DFT-r2SCAN run on TaN(001)/a-HfO2/TaN(001) MIM stack with an additional O areal density of 4.8 nm⁻², IF2 (remark: one small model of the interface) finished: areal number density of N-Hf interface bonds (electrode to oxide) = 1.6 per nm², average N-Hf bond length at the electrode/oxide interface, from electrode to oxide = 2.30 angstrom, areal number density of Ta-O interface bonds (electrode to oxide) = 15.1 per nm², average Ta-O bond length at the electrode/oxide interface, from electrode to oxide = 2.05 angstrom